Relaxed structures from a DFT study of interstitial H near the interface of SiO2 on the polar faces of 4H-SiC (model 3)

They can include metastable forms and reference structures, such as a clean host or a free molecule. Learned potentials proposed many of the starting structures, and made any amorphous part.

A periodic cell (C91H9O62Si119, charge -1), relaxed in r2SCAN:
281
Lattice="11.0972 0 0 -0.4268 11.089 0 -0.2774 0.1456 26.3739" pbc="T T T"
C 8.035 0.803 0.643
C 4.109 4.503 0.618
C 3.285 7.485 0.571
C 0.038 0.061 0.717
C 5.027 1.53 0.692
C 1.96 2.192 0.741
C 10.131 3.023 0.709
C 7.112 3.763 0.676
C 1.157 5.23 0.736
C 5.513 9.654 0.653
C 9.298 5.973 0.764
C 6.314 6.713 0.75
C 0.34 8.177 0.775
C 8.521 8.981 0.797
C 2.412 10.415 0.806
Si 3.716 2.757 1.238
Si 9.775 1.272 1.253
Si 6.735 2.028 1.306
Si 0.729 3.506 1.324
Si 8.841 4.248 1.296
Si 5.841 4.99 1.304
Si 2.866 5.749 1.268
Si 8.033 7.208 1.329
Si 5.019 7.949 1.285
Si 7.184 10.191 1.337
Si 4.19 10.888 1.262
Si -0.103 6.462 1.352
Si 2.038 8.661 1.35
Si 10.237 9.453 1.387
Si 1.626 0.547 1.594
C 9.742 1.282 3.181
C 6.739 2.024 3.192
C 3.735 2.764 3.162
C 0.76 3.504 3.216
C 8.863 4.242 3.194
C 5.867 4.987 3.192
C 2.895 5.739 3.176
C -0.087 6.465 3.236
C 8.029 7.22 3.215
C 5.023 7.948 3.184
C 2.055 8.672 3.241
C 7.181 10.168 3.215
C 4.18 10.891 3.181
C 10.192 9.433 3.265
C 1.628 0.547 3.387
Si 6.316 0.299 3.837
Si 8.453 2.515 3.825
Si 5.451 3.26 3.818
Si 2.472 4.007 3.824
Si 10.576 4.74 3.847
Si 7.589 5.48 3.829
Si 4.598 6.224 3.83
Si 6.739 8.438 3.836
Si 3.358 1.05 3.876
Si 0.327 1.797 3.892
Si 1.623 6.951 3.862
Si 9.739 7.702 3.866
Si 3.759 9.174 3.85
Si 0.784 9.891 3.93
Si 8.894 10.658 3.857
C 6.325 0.298 5.731
C 8.46 2.518 5.725
C 5.467 3.261 5.717
C 2.488 4.005 5.726
C 10.593 4.742 5.739
C 7.601 5.481 5.725
C 4.612 6.224 5.726
C 6.747 8.435 5.731
C 3.767 9.179 5.746
C 8.891 10.654 5.75
C 3.356 1.048 5.762
C 0.345 1.79 5.772
C 1.634 6.957 5.754
C 9.742 7.7 5.755
C 0.786 9.906 5.803
Si 1.639 0.557 6.399
Si 9.737 1.29 6.378
Si 6.749 2.026 6.352
Si 3.769 2.777 6.371
Si 0.783 3.517 6.377
Si 8.886 4.249 6.355
Si 5.892 4.99 6.353
Si 2.913 5.727 6.373
Si -0.074 6.466 6.379
Si 8.032 7.207 6.365
Si 5.043 7.945 6.373
Si 2.07 8.677 6.404
Si 10.167 9.421 6.403
Si 7.182 10.155 6.37
Si 4.2 10.898 6.385
C 6.754 2.022 8.234
C 8.899 4.256 8.236
C 5.898 4.99 8.24
C 8.044 7.21 8.246
C 1.646 0.559 8.288
C 9.748 1.287 8.251
C 3.772 2.775 8.253
C 0.797 3.518 8.261
C 2.919 5.73 8.26
C -0.063 6.473 8.262
C 5.05 7.943 8.263
C 2.077 8.683 8.287
C 10.177 9.424 8.289
C 7.191 10.147 8.256
C 4.203 10.897 8.269
Si -0.067 0.066 8.921
Si 8.043 0.786 8.874
Si 5.043 1.539 8.891
Si 2.077 2.288 8.92
Si 10.181 3.014 8.87
Si 7.188 3.752 8.851
Si 4.189 4.494 8.895
Si 1.215 5.245 8.905
Si 9.326 5.989 8.888
Si 6.345 6.718 8.882
Si 3.348 7.445 8.924
Si 0.369 8.194 8.92
Si 8.474 8.921 8.925
Si 5.486 9.666 8.907
Si 2.501 10.411 8.926
C 8.046 0.776 10.745
C 10.191 3.013 10.737
C 7.197 3.749 10.717
C -0.062 0.075 10.815
C 5.041 1.538 10.78
C 2.088 2.299 10.825
C 4.187 4.496 10.787
C 1.217 5.251 10.797
C 9.342 5.997 10.777
C 6.359 6.72 10.761
C 3.35 7.442 10.828
C 0.388 8.199 10.808
C 8.494 8.913 10.834
C 5.499 9.66 10.798
C 2.511 10.418 10.823
Si 6.767 2.012 11.334
Si 8.917 4.253 11.321
Si 5.917 4.989 11.327
Si 1.651 0.57 11.447
Si 9.72 1.31 11.413
Si 0.781 3.53 11.408
Si -0.049 6.486 11.45
Si 5.074 7.928 11.418
Si 7.214 10.151 11.443
Si 4.233 10.898 11.446
Si 3.803 2.785 11.485
Si 2.911 5.715 11.473
Si 8.052 7.181 11.479
Si 2.083 8.699 11.47
Si 10.217 9.427 11.461
C 8.941 4.268 13.14
C 5.903 4.995 13.142
C 6.765 1.985 13.155
C 1.659 0.611 13.331
C 9.681 1.332 13.294
C 0.759 3.546 13.281
C 5.079 7.897 13.291
C 10.257 9.434 13.331
C 7.239 10.134 13.328
C 2.903 5.698 13.424
C -0.032 6.493 13.36
C 8.047 7.148 13.444
C 2.102 8.724 13.376
C 4.272 10.887 13.351
C 3.84 2.794 13.462
Si 0.281 1.823 13.837
Si 6.442 0.326 13.927
Si 8.349 2.652 13.878
Si 5.702 3.31 13.92
Si 10.55 4.776 13.885
Si 7.582 5.283 13.911
Si 4.669 6.15 13.871
Si 3.841 9.142 13.944
Si 3.418 1.033 13.953
Si 2.434 3.938 14.037
Si 1.669 7.013 14.009
Si 9.778 7.729 13.997
Si 6.766 8.421 13.955
Si 0.839 10 14.041
Si 8.971 10.664 13.972
C 7.223 3.748 15.136
O 0.103 1.993 15.436
O 6.688 0.541 15.543
O 10.217 4.853 15.516
O 4.844 5.891 15.482
H 9.824 7.744 15.477
O 9.305 10.652 15.495
O 3.478 0.874 15.582
O 1.724 7.219 15.644
O 6.566 8.483 15.585
O 3.984 8.991 15.581
O 2.108 3.684 15.672
O 1.102 10.237 15.68
H 7.219 3.752 16.223
Si 1.051 2.709 16.512
Si 2.411 0.184 16.596
Si 5.282 8.762 16.556
H 8.715 10.499 16.555
Si 10.492 4.918 17.108
Si 4.607 5.989 17.069
Si 6.641 11.15 17.084
Si 1.798 6.814 17.207
O 1.71 1.481 17.309
O 3.056 5.848 17.444
O 8.01 10.438 17.416
O 0.078 3.51 17.529
O 0.472 6.012 17.494
O 5.1 7.465 17.517
O 5.451 10.074 17.452
O 5.336 4.775 17.819
O 2.664 10.565 17.865
O 9.283 5.446 18.064
O 1.806 7.891 18.42
Si 7.192 1.497 18.882
O 6.859 3.099 19.021
Si 5.603 4.082 19.252
Si 9.588 6.292 19.45
O 10.469 7.667 19.423
Si 2.508 10.553 19.47
O 8.656 1.359 19.638
Si 0.863 8.25 19.71
O 6.127 0.691 19.847
O 4.357 3.213 19.82
O 1.067 9.861 19.842
O 8.136 6.706 20.005
O 3.703 9.597 20.014
O 3.002 0.939 20.153
O 5.929 5.268 20.303
O 10.391 5.259 20.428
O 5.847 7.949 20.463
Si 6.71 6.612 20.74
Si 3.742 2.171 20.909
Si 4.702 8.921 21.077
Si 8.895 1.568 21.211
O 1.325 7.667 21.171
Si 6.093 0.597 21.459
O 9.359 3.077 21.497
Si 10.217 4.399 21.779
O 10.023 0.621 21.895
O 4.869 1.555 21.915
O 2.739 2.994 21.867
O 5.425 10.138 21.895
O 7.503 1.193 21.999
O 3.815 7.984 22.047
O 2.613 5.643 22.104
O 6.992 6.472 22.336
Si 2.408 7.24 22.293
O 0.514 4.088 22.529
Si 2.118 4.222 22.694
O 9.358 5.271 22.81
O 8.786 9.635 23.237
Si 8.087 6.002 23.409
Si 9.492 11.087 23.372
O 2.009 7.585 23.871
O -0.128 11.115 24.047
O 8.696 7.269 24.195
O 2.566 4.222 24.272
O 9.021 0.821 24.429
Si 8.11 8.736 24.393
O 6.501 8.657 24.524
O 7.231 2.504 24.64
O 5.135 3.943 24.648
O 7.44 5.108 24.562
O 4.082 6.356 24.742
O 3.996 9.079 24.661
O 5.941 11.15 24.66
Si 3.191 7.705 25.03
Si 3.845 4.784 25.121
Si 7.598 1.03 25.159
Si 6.654 3.876 25.208
Si 5.402 9.692 25.169
Si 0.818 0.413 25.523
O 1.373 1.98 25.693
O 8.617 9.386 25.776
O 1.737 10.556 25.752
H 4.752 1.666 25.968
H 9.894 3.191 25.985
H 0.836 5.37 26.011
H 9.056 6.142 26.047
H 6.059 6.847 26.03
H 0.063 8.333 26.051

A periodic cell (C91H9O62Si119, net moment 1 μB), relaxed in r2SCAN:
281
Lattice="11.0972 0 0 -0.4268 11.089 0 -0.2774 0.1456 26.3739" pbc="T T T"
C 4.122 4.501 0.599
C 3.272 7.489 0.579
C 0.037 0.056 0.737
C 8.031 0.793 0.662
C 5.028 1.529 0.689
C 1.958 2.188 0.742
C 10.128 3.016 0.718
C 7.132 3.768 0.668
C 1.153 5.225 0.734
C 6.311 6.713 0.749
C 5.508 9.649 0.666
C 9.296 5.97 0.782
C 0.331 8.176 0.781
C 8.509 8.987 0.81
C 2.414 10.414 0.831
Si 3.714 2.756 1.225
Si 9.77 1.267 1.264
Si 6.736 2.031 1.3
Si 0.724 3.501 1.325
Si 8.847 4.246 1.311
Si 5.848 4.986 1.296
Si 2.864 5.744 1.256
Si 8.028 7.208 1.332
Si 5.011 7.945 1.29
Si 4.188 10.888 1.272
Si -0.106 6.46 1.357
Si 2.027 8.661 1.364
Si 10.228 9.45 1.396
Si 7.173 10.188 1.359
Si 1.623 0.547 1.61
C 9.728 1.278 3.19
C 6.726 2.023 3.19
C 3.721 2.763 3.155
C 0.746 3.5 3.219
C 8.853 4.238 3.206
C 5.858 4.982 3.186
C 2.883 5.732 3.169
C -0.099 6.461 3.241
C 8.015 7.218 3.219
C 5.008 7.943 3.188
C 7.164 10.165 3.231
C 4.168 10.89 3.188
C 2.038 8.668 3.251
C 10.175 9.428 3.274
C 1.613 0.545 3.4
Si 6.3 0.3 3.84
Si 8.438 2.511 3.828
Si 5.436 3.257 3.811
Si 2.457 4.003 3.819
Si 7.576 5.477 3.828
Si 4.582 6.217 3.823
Si 6.722 8.434 3.839
Si 3.343 1.049 3.876
Si 0.31 1.795 3.897
Si 10.564 4.737 3.851
Si 1.609 6.946 3.862
Si 9.725 7.698 3.87
Si 3.742 9.17 3.852
Si 0.766 9.888 3.936
Si 8.878 10.654 3.864
C 6.3 0.294 5.734
C 8.437 2.512 5.728
C 5.442 3.256 5.712
C 2.462 4 5.724
C 10.572 4.739 5.747
C 7.578 5.476 5.726
C 4.587 6.217 5.721
C 6.721 8.428 5.734
C 3.74 9.173 5.748
C 3.329 1.045 5.764
C 0.32 1.788 5.778
C 1.611 6.951 5.756
C 9.719 7.695 5.762
C 0.76 9.901 5.81
C 8.869 10.648 5.757
Si 6.724 2.022 6.345
Si 5.866 4.984 6.343
Si 1.61 0.553 6.399
Si 9.713 1.285 6.379
Si 3.741 2.773 6.363
Si 0.757 3.514 6.379
Si 8.864 4.243 6.352
Si 2.887 5.721 6.368
Si -0.096 6.464 6.383
Si 8.008 7.2 6.363
Si 5.014 7.936 6.365
Si 2.041 8.669 6.404
Si 10.143 9.415 6.407
Si 7.156 10.149 6.365
Si 4.171 10.894 6.378
C 6.722 2.017 8.228
C 3.734 2.771 8.246
C 8.872 4.247 8.235
C 5.864 4.984 8.23
C 8.014 7.202 8.248
C 1.604 0.553 8.293
C 9.716 1.279 8.257
C 0.761 3.512 8.27
C 2.883 5.723 8.26
C -0.091 6.473 8.274
C 5.011 7.933 8.255
C 2.035 8.674 8.293
C 10.144 9.418 8.299
C 7.157 10.14 8.254
C 4.163 10.89 8.26
Si 7.156 3.752 8.834
Si 10.989 0.056 8.931
Si 8.008 0.78 8.863
Si 5.004 1.535 8.868
Si 2.04 2.281 8.916
Si 10.146 3.002 8.875
Si 4.154 4.488 8.883
Si 1.181 5.238 8.909
Si 9.299 5.978 8.881
Si 6.308 6.711 8.866
Si 3.308 7.438 8.917
Si 0.329 8.193 8.941
Si 8.442 8.914 8.919
Si 5.446 9.656 8.883
Si 2.456 10.402 8.914
C 8.002 0.767 10.737
C 7.16 3.753 10.699
C 6.316 6.713 10.746
C 10.981 0.062 10.845
C 4.994 1.533 10.752
C 2.043 2.287 10.826
C 10.148 2.991 10.756
C 4.146 4.489 10.776
C 1.175 5.241 10.808
C 9.315 5.982 10.768
C 3.299 7.433 10.826
C 8.451 8.903 10.834
C 5.443 9.649 10.769
C 2.451 10.407 10.809
C 0.335 8.206 10.86
Si 6.721 2.02 11.286
Si 8.878 4.245 11.314
Si 5.874 4.984 11.308
Si 1.603 0.559 11.445
Si 9.664 1.291 11.433
Si 0.74 3.517 11.412
Si 8.02 7.159 11.441
Si 5.023 7.919 11.392
Si 7.154 10.137 11.398
Si 4.169 10.89 11.388
Si 3.761 2.779 11.463
Si 2.872 5.703 11.469
Si -0.087 6.476 11.464
Si 2.047 8.696 11.486
Si 10.146 9.431 11.511
C 6.714 2 13.096
C 8.904 4.257 13.137
C 5.856 4.99 13.124
C 1.604 0.595 13.337
C 0.714 3.525 13.292
C 5.027 7.885 13.267
C 7.145 10.116 13.274
C 4.186 10.885 13.27
C 9.609 1.308 13.363
C 3.794 2.787 13.439
C 2.867 5.682 13.425
C -0.062 6.484 13.389
C 8.022 7.113 13.374
C 2.078 8.724 13.415
C 10.155 9.439 13.468
Si 6.318 0.335 13.773
Si 3.366 1.033 13.915
Si 0.236 1.809 13.852
Si 8.28 2.658 13.865
Si 5.646 3.304 13.891
Si 10.513 4.758 13.893
Si 7.534 5.269 13.887
Si 4.631 6.142 13.863
Si 6.736 8.361 13.859
Si 2.397 3.924 14.033
Si 1.655 7 14.028
Si 9.714 7.676 14.018
Si 3.845 9.162 13.956
Si 8.797 10.664 14.037
Si 0.81 9.993 14.072
C 7.159 3.732 15.114
H 10.319 11.025 15.252
O 6.39 0.566 15.393
O 3.453 0.877 15.542
O 0.08 1.963 15.466
O 10.204 4.813 15.527
O 4.837 5.929 15.477
H 9.704 7.653 15.503
O 6.672 8.253 15.487
O 4.19 9.14 15.594
O 2.087 3.657 15.675
O 1.806 7.209 15.662
O 1.111 10.206 15.725
O 8.356 10.631 15.66
H 7.163 3.725 16.199
Si 1.051 2.684 16.532
Si 5.502 8.735 16.501
Si 7.024 11.1 16.474
Si 2.454 0.177 16.599
Si 10.516 4.898 17.109
Si 4.682 6.026 17.073
Si 1.866 6.773 17.218
O 1.712 1.444 17.319
O 6.214 9.953 17.302
O 7.853 1.199 17.473
O 0.074 3.478 17.547
O 3.146 5.84 17.489
O 0.545 5.954 17.469
O 5.162 7.52 17.512
O 5.494 4.849 17.801
O 2.782 10.564 17.827
O 9.321 5.474 18.046
O 1.856 7.867 18.411
Si 7.58 1.665 18.974
O 7.035 3.184 19.031
Si 5.723 4.109 19.218
O 10.527 7.653 19.422
Si 2.603 10.543 19.437
Si 9.644 6.273 19.452
O 6.509 0.684 19.711
O 4.469 3.182 19.656
Si 0.93 8.23 19.707
O 8.986 1.59 19.777
O 1.168 9.844 19.815
O 3.84 9.619 19.945
O 8.198 6.685 20.026
O 3.075 0.945 20.083
O 5.985 5.239 20.34
O 10.449 5.185 20.365
O 5.906 7.893 20.507
Si 3.852 2.185 20.787
Si 6.785 6.568 20.791
Si 4.793 8.935 21.056
O 1.384 7.643 21.16
Si 6.277 0.604 21.327
Si 9.055 1.688 21.384
O 5.03 1.552 21.707
O 2.917 3.046 21.775
O 9.412 3.191 21.809
Si 10.359 4.494 21.822
O 5.584 10.163 21.782
O 10.134 0.663 21.999
O 7.611 1.236 21.993
O 2.781 5.693 22.092
O 3.843 8.104 22.055
Si 2.479 7.275 22.295
O 7.106 6.399 22.373
O 0.686 4.13 22.464
Si 2.288 4.252 22.638
O 9.639 5.562 22.776
O 8.74 9.642 23.249
Si 8.255 6.004 23.43
Si 9.505 11.061 23.439
O 2.019 7.602 23.853
O -0.123 11.02 24.107
O 2.7 4.196 24.219
O 8.673 7.285 24.305
Si 8.061 8.746 24.416
O 9.036 0.838 24.461
O 7.764 4.92 24.495
O 6.454 8.622 24.516
O 5.277 4.132 24.602
O 7.147 2.436 24.656
O 3.962 9.118 24.678
O 5.964 11.109 24.657
O 4.081 6.411 24.751
Si 3.17 7.737 25.044
Si 3.918 4.829 25.108
Si 7.596 0.997 25.183
Si 6.757 3.881 25.191
Si 5.388 9.68 25.184
Si 0.824 0.394 25.556
O 1.364 1.968 25.694
O 8.543 9.445 25.784
O 1.747 10.549 25.779
H 4.757 1.658 25.963
H 9.884 3.185 25.993
H 0.822 5.364 26.009
H 6.052 6.856 26.028
H 9.054 6.131 26.067
H 0.053 8.333 26.057

A periodic cell (C91H9O62Si119, charge +1), relaxed in r2SCAN:
281
Lattice="11.0972 0 0 -0.4268 11.089 0 -0.2774 0.1456 26.3739" pbc="T T T"
C 4.123 4.497 0.594
C 3.271 7.487 0.584
C 0.036 0.053 0.74
C 8.03 0.788 0.663
C 5.028 1.526 0.689
C 1.958 2.185 0.743
C 10.128 3.012 0.72
C 7.136 3.766 0.667
C 1.153 5.222 0.736
C 5.507 9.646 0.669
C 9.296 5.968 0.786
C 6.311 6.71 0.751
C 0.331 8.174 0.783
C 8.507 8.985 0.813
C 2.413 10.411 0.834
Si 3.715 2.753 1.222
Si 9.77 1.263 1.264
Si 6.737 2.028 1.298
Si 0.725 3.498 1.325
Si 8.848 4.243 1.312
Si 5.849 4.982 1.293
Si 2.865 5.74 1.255
Si 8.027 7.205 1.333
Si 5.01 7.942 1.291
Si 4.187 10.885 1.271
Si -0.106 6.457 1.358
Si 2.026 8.659 1.366
Si 10.227 9.447 1.396
Si 7.171 10.185 1.361
Si 1.623 0.545 1.611
C 9.728 1.276 3.193
C 6.726 2.022 3.191
C 3.721 2.761 3.156
C 0.745 3.498 3.222
C 8.853 4.236 3.209
C 5.858 4.98 3.186
C 2.883 5.73 3.171
C -0.098 6.459 3.245
C 8.015 7.216 3.223
C 5.008 7.941 3.191
C 7.163 10.163 3.235
C 4.167 10.888 3.191
C 2.038 8.666 3.256
C 10.175 9.425 3.277
C 1.612 0.543 3.403
Si 6.299 0.298 3.838
Si 8.438 2.509 3.826
Si 5.435 3.256 3.808
Si 2.457 4 3.817
Si 7.575 5.475 3.827
Si 4.582 6.215 3.821
Si 6.721 8.432 3.839
Si 3.343 1.048 3.874
Si 0.309 1.793 3.896
Si 10.564 4.736 3.85
Si 1.609 6.943 3.862
Si 9.724 7.695 3.869
Si 3.741 9.168 3.851
Si 0.766 9.885 3.936
Si 8.877 10.652 3.863
C 6.3 0.293 5.737
C 8.435 2.511 5.731
C 5.441 3.255 5.714
C 2.461 3.999 5.728
C 10.571 4.738 5.75
C 7.576 5.474 5.729
C 4.586 6.215 5.725
C 6.72 8.426 5.738
C 3.329 1.044 5.767
C 0.32 1.786 5.781
C 1.61 6.949 5.76
C 9.719 7.693 5.765
C 3.739 9.172 5.753
C 0.76 9.9 5.814
C 8.868 10.646 5.76
Si 6.722 2.021 6.341
Si 8.862 4.242 6.348
Si 5.865 4.983 6.34
Si 1.611 0.552 6.395
Si 9.712 1.283 6.374
Si 3.741 2.773 6.36
Si 0.757 3.513 6.375
Si 2.887 5.72 6.367
Si -0.096 6.463 6.38
Si 8.006 7.199 6.36
Si 5.013 7.935 6.364
Si 2.041 8.668 6.402
Si 10.142 9.413 6.403
Si 7.155 10.147 6.362
Si 4.171 10.893 6.375
C 6.719 2.018 8.231
C 3.733 2.771 8.25
C 8.87 4.247 8.236
C 5.862 4.984 8.234
C 1.605 0.552 8.297
C 9.715 1.278 8.258
C 0.761 3.512 8.273
C 2.882 5.722 8.267
C -0.091 6.472 8.279
C 8.012 7.201 8.25
C 5.009 7.931 8.26
C 2.035 8.673 8.3
C 10.144 9.416 8.301
C 7.155 10.138 8.257
C 4.162 10.89 8.265
Si 7.154 3.752 8.83
Si 10.989 0.055 8.919
Si 8.005 0.78 8.854
Si 5.002 1.535 8.865
Si 2.04 2.281 8.91
Si 10.145 3.003 8.865
Si 4.152 4.488 8.882
Si 1.18 5.237 8.908
Si 9.298 5.978 8.875
Si 6.306 6.71 8.864
Si 3.306 7.436 8.919
Si 0.329 8.193 8.939
Si 8.441 8.913 8.913
Si 5.443 9.655 8.881
Si 2.458 10.4 8.912
C 7.997 0.768 10.734
C 7.158 3.754 10.7
C 6.314 6.714 10.749
C 10.981 0.062 10.841
C 4.991 1.533 10.757
C 2.042 2.287 10.831
C 10.145 2.994 10.753
C 4.143 4.488 10.785
C 1.173 5.24 10.822
C 9.315 5.983 10.767
C 3.297 7.431 10.839
C 8.451 8.904 10.835
C 5.44 9.649 10.774
C 2.454 10.404 10.817
C 0.335 8.207 10.87
Si 6.717 2.023 11.278
Si 8.875 4.249 11.305
Si 5.872 4.985 11.306
Si 1.606 0.556 11.426
Si 9.661 1.292 11.401
Si 0.735 3.515 11.401
Si 8.019 7.158 11.432
Si 5.021 7.918 11.393
Si 7.151 10.137 11.384
Si 4.17 10.891 11.392
Si 3.76 2.779 11.46
Si 2.871 5.701 11.476
Si -0.091 6.478 11.464
Si 2.048 8.694 11.493
Si 10.145 9.432 11.505
C 6.711 2.002 13.094
C 8.902 4.26 13.133
C 5.852 4.99 13.127
C 1.604 0.589 13.334
C 9.61 1.304 13.344
C 0.702 3.515 13.312
C 5.026 7.887 13.273
C 7.136 10.116 13.27
C 4.188 10.889 13.284
C -0.066 6.488 13.393
C 8.024 7.113 13.367
C 2.081 8.724 13.44
C 3.79 2.783 13.457
C 2.862 5.678 13.455
C 10.15 9.46 13.48
Si 6.321 0.342 13.777
Si 0.238 1.788 13.751
Si 6.738 8.354 13.849
Si 3.367 1.028 13.925
Si 8.269 2.668 13.854
Si 5.646 3.308 13.894
Si 10.5 4.769 13.891
Si 7.531 5.274 13.883
Si 4.636 6.146 13.874
Si 2.393 3.915 14.03
Si 1.645 6.999 14.049
Si 9.708 7.682 14.022
Si 3.859 9.166 13.974
Si 8.773 10.659 13.972
Si 0.8 9.981 14.064
C 7.162 3.736 15.115
O 6.457 0.568 15.395
O 0.01 1.861 15.49
O 10.216 4.795 15.53
O 4.879 5.96 15.483
H 9.695 7.654 15.506
O 6.724 8.283 15.477
O 3.407 0.854 15.555
O 4.239 9.166 15.609
O 8.521 10.804 15.635
O 2.013 3.579 15.675
O 1.754 7.205 15.688
O 0.979 10.26 15.718
H 10.46 1.227 15.868
H 7.165 3.733 16.201
Si 5.567 8.768 16.504
Si 7.124 11.141 16.463
Si 2.409 0.136 16.599
Si 1.043 2.678 16.611
Si 10.5 4.893 17.117
Si 4.734 6.067 17.082
Si 1.872 6.751 17.239
O 1.642 1.395 17.336
O 6.338 9.972 17.281
O 7.947 1.232 17.471
O -0.043 3.405 17.535
O 0.631 5.81 17.506
O 3.195 5.876 17.477
O 5.224 7.557 17.516
O 5.535 4.882 17.806
O 2.734 10.522 17.816
O 9.321 5.52 18.021
O 1.822 7.845 18.421
Si 7.621 1.685 18.977
O 7.054 3.194 19.009
Si 5.735 4.11 19.213
O 10.511 7.646 19.424
Si 2.593 10.528 19.439
Si 9.622 6.273 19.464
O 4.475 3.168 19.602
O 6.549 0.686 19.681
Si 0.911 8.216 19.729
O 9.018 1.626 19.79
O 1.163 9.829 19.83
O 3.848 9.619 19.92
O 3.068 0.947 20.04
O 8.172 6.672 20.023
O 10.422 5.157 20.341
O 5.978 5.213 20.362
O 5.878 7.866 20.517
Si 3.854 2.186 20.75
Si 6.769 6.551 20.811
Si 4.785 8.935 21.052
O 1.359 7.622 21.173
Si 6.29 0.604 21.299
Si 9.066 1.697 21.404
O 5.031 1.544 21.657
O 2.927 3.061 21.73
O 9.425 3.193 21.848
Si 10.366 4.501 21.823
O 5.596 10.163 21.75
O 10.131 0.652 22.003
O 7.609 1.247 21.978
O 2.806 5.706 22.088
O 3.809 8.142 22.053
Si 2.47 7.279 22.307
O 0.706 4.152 22.439
O 7.106 6.387 22.386
Si 2.309 4.259 22.62
O 9.654 5.594 22.751
O 8.737 9.631 23.253
Si 8.268 5.997 23.435
Si 9.502 11.05 23.446
O 2.008 7.6 23.861
O -0.126 11.013 24.111
O 2.725 4.181 24.197
O 8.665 7.275 24.322
Si 8.055 8.739 24.422
O 9.028 0.835 24.456
O 7.811 4.883 24.482
O 6.448 8.613 24.515
O 5.3 4.164 24.595
O 7.124 2.422 24.658
O 3.956 9.116 24.681
O 5.962 11.097 24.655
O 4.071 6.413 24.75
Si 3.927 4.829 25.1
Si 3.163 7.738 25.051
Si 7.59 0.988 25.184
Si 6.771 3.878 25.187
Si 5.384 9.672 25.186
Si 0.824 0.39 25.558
O 1.364 1.965 25.696
O 8.536 9.444 25.787
O 1.746 10.545 25.783
H 4.758 1.654 25.964
H 9.884 3.181 25.995
H 0.822 5.362 26.01
H 6.052 6.856 26.029
H 9.054 6.128 26.071
H 0.054 8.331 26.059
